In4Al2P3Sb3 (P3m1), +0.8% uniaxial strain along [11-20] by r²SCAN → mean transverse normal strain -0.238 %
wurtzite boron monophosphide (P63mc), -3.6% [0001] uniaxial strain by r²SCAN → mean transverse normal strain 0.176 %
Ti3Co2Ir3 (P-62m), -2.4% [0001] uniaxial strain by r²SCAN → mean transverse normal strain 0.597 %
InAlS3 (R3c), -4.5% [0001] uniaxial strain by r²SCAN → mean transverse normal strain 1.066 %
B2PSb (R3m), +1% [0001] uniaxial strain by r²SCAN → mean transverse normal strain -0.110 %
Rb2TeO2F4 (I4/m), -1.6% uniaxial strain along [001] by r²SCAN → mean transverse normal strain 0.415 %
MgNbVO2F8 (Cm), +3.6% uniaxial strain along [100] by r²SCAN+D3(BJ) → mean transverse normal strain -0.981 %
Mo4STe7 (P3m1), -3% [0001] uniaxial strain by r²SCAN+rVV10 → mean transverse normal strain 0.252 %
Ba3SrNb2O9 (P-3m1), +2% [11-20] uniaxial strain by r²SCAN → mean transverse normal strain -0.692 %
In5NP4 (R3m), -1.5% [0001] uniaxial strain by r²SCAN → mean transverse normal strain 0.387 %
Hf3Pt2SSe9 (P3m1), +0.5% [1-100] uniaxial strain by r²SCAN+rVV10 → mean transverse normal strain -0.133 %
Cd4S2SeTe (R3m), +1.5% uniaxial strain along [1-100] by r²SCAN → mean transverse normal strain -0.523 %
ZrSn2S3Se3 (P3m1), +0.75% uniaxial strain along [11-20] by r²SCAN+D3(BJ) → mean transverse normal strain -0.184 %
V8Rh (I4/mmm), -1.2% [001] uniaxial strain by r²SCAN → mean transverse normal strain 0.447 %
Cs2NiF5 (P4/mmm), -2.4% [001] uniaxial strain by HSE06 → mean transverse normal strain 0.825 %
CuAl2-type iron digermanide, -1.6% [001] uniaxial strain by r²SCAN → mean transverse normal strain 0.226 %